Calculated properties

* gallium zinc oxide (amorphous, 1 Ga per 1 Zn), Ga atom (bonded to 4 O; 3.62 Å from the defect) at interstitial H (charge -1; as a hydroxyl; nearest metals Zn at 2.5 Å, Ga at 2.6 Å, Zn at 2.6 Å, Zn at 2.6 Å and Zn at 2.6 Å): DFT-r2SCAN (remark: not checked against measurements; a learned potential made the glass; it may ionize in a larger cell; metals trap two of the electrons, and in HSE06 such forms are almost never as stable as charge +1; includes a lasting rearrangement of the glass; without the cell's charged background, about 0.2 eV higher per unit of positive charge; with the core hole its sign may differ) initial-state Ga 1s core-level binding energy shift relative to the Ga average in the defect-free film 0.11 eV, initial-state gallium 1s core-electron binding energy minus that of the same atom without the defect 0.01 eV
* Rh5Ga2As in Pbam, r2SCAN structure, axes c < a < b: r2SCAN + SOC mean Fermi velocity v<sub>F</sub> 2.36 ×10⁵ m/s
* gaseous i-C3F7I, name: heptafluoro-2-iodopropane: ωB97M-V//ωB97X-D3(BJ) vertical ionization energy 10.36 eV, adiabatic IP 10.19 eV
* an intermediate of the gas-phase ligand exchange TiI4 + AlCl3 → TiClI3 + AlCl2I, singlet, with both the old and the new bonds: ωB97X-D3(BJ) Ti–I separation for the bond that undergoes scission in the reaction 2.74 Å, Mayer bond order of the Ti–I bond broken in the reaction 0.77, Al–Cl separation for the bond that undergoes scission in the reaction 2.21 Å, Mayer bond order of the Al–Cl bond broken in the reaction 0.78, distance between the Ti and Cl atoms that become bonded in the reaction 2.51 Å, MBO of the Ti–Cl bond that forms in the reaction 0.57